{"formula": "BaHfO6SnSr", "sg": "Pmmm, No. 47", "case": "uniaxial strain ε = +1.6% along [010]", "xc": "PBE", "energy relative to the unstrained cell [meV/atom]": 2.531, "uniaxial stress, positive in tension [GPa]": 3.516}
{"formula": "AlAs6Ga6Sb", "sg": "Cm, No. 8", "case": "+0.8% (001) biaxial strain", "xc": "GFN1-xTB (tight binding)", "energy relative to the unstrained cell [meV/atom]": 0.900, "mean in-plane stress, positive in tension [GPa]": 0.733}
{"formula": "MoS4Ti", "sg": "P-6m2, No. 187", "case": "+1.5% (0001) biaxial strain", "xc": "r²SCAN+D3(BJ)", "energy relative to the unstrained cell [meV/atom]": 6.020, "mean in-plane stress, positive in tension [GPa]": 3.615}
{"formula": "matlockite (ClFPb)", "case": "-3% (100) biaxial strain", "xc": "r2SCAN", "energy relative to the unstrained cell [meV/atom]": 9.287, "mean in-plane stress, positive in tension [GPa]": -2.529}
{"formula": "BiLiO7V2", "sg": "C2, No. 5", "case": "uniaxial strain ε = +0.8% along [001]", "xc": "MACE-MPA-0 (machine-learned potential)", "energy relative to the unstrained cell [meV/atom]": 0.193, "uniaxial stress, positive in tension [GPa]": 0.529}
{"formula": "Ga5AlN6", "sg": "P31m", "case": "+1.5% biaxial strain in the (0001) plane", "xc": "PET-OMat-S+D3(BJ) (machine-learned potential)", "energy relative to the unstrained cell [meV/atom]": 6.504, "mean in-plane stress, positive in tension [GPa]": 5.998}
{"formula": "zinc-blende ZnS", "sg": "F-43m", "case": "+2% uniaxial strain along [111]", "xc": "PBEsol", "energy relative to the unstrained cell [meV/atom]": 2.715, "uniaxial stress, positive in tension [GPa]": 2.417}
{"formula": "Cd5HgZn2Se8", "sg": "P3m1", "case": "+2% uniaxial strain along [0001], other dimensions held", "xc": "SevenNet-l3i5+D3(BJ) (machine-learned potential)", "energy relative to the unstrained cell [meV/atom]": 2.886, "uniaxial stress, positive in tension [GPa]": 1.678}
{"formula": "HfPtSi", "sg": "Pnma, No. 62", "case": "uniaxial strain ε = -1.5% along [001]", "xc": "PET-OMat-S+D3(BJ) (machine-learned potential)", "energy relative to the unstrained cell [meV/atom]": 3.498, "uniaxial stress, positive in tension [GPa]": -4.765}
{"formula": "gallium(III) arsenide", "case": "uniaxial strain ε = -2% along [001]", "xc": "MACE-MPA-0 (machine-learned potential)", "energy relative to the unstrained cell [meV/atom]": 1.758, "uniaxial stress, positive in tension [GPa]": -1.195}
{"formula": "BaO6PbSn2", "sg": "P4/mmm, No. 123", "case": "uniaxial strain ε = -3% along [110]", "xc": "PBE", "energy relative to the unstrained cell [meV/atom]": 9.181, "uniaxial stress, positive in tension [GPa]": -6.694}
{"formula": "Mo3N4Ti", "sg": "P-6m2, No. 187", "case": "uniaxial strain ε = -0.8% along [11-20]", "xc": "MACE-MPA-0 (machine-learned potential)", "energy relative to the unstrained cell [meV/atom]": 0.944, "uniaxial stress, positive in tension [GPa]": -3.819}